Computed values

When the nitrogen-sodium pair (N_O–Na_Mg) in rock-salt magnesium oxide (charge 0, spin 1, about C2v symmetry, nucleus: Mg with 5 O at 1.99 to 2.09 Å and 1 N at 2.19 Å, 2.19 Å from the atom with the most spin) is calculated with DD-PBE0 on HSE06 geometries (remark: the isotropic part lacks core polarization), the A_iso(²⁵Mg) is 0.41 MHz and the ²⁵Mg axial hyperfine parameter b (A∥ = a + 2b) is -0.98 MHz. When C on B's site next to Mg on B's site in BN in F-43m (charge +1, spin 1/2, about Cs symmetry, nucleus: Mg with 4 N at 1.83 to 1.85 Å, part of the defect, 1.85 Å from the atom with the most spin) is calculated with hybrid DFT (HSE06) (remark: the isotropic part lacks core polarization), the A_iso(²⁵Mg) is 7.09 MHz and the ²⁵Mg axial hyperfine parameter b (A∥ = a + 2b) is -3.90 MHz.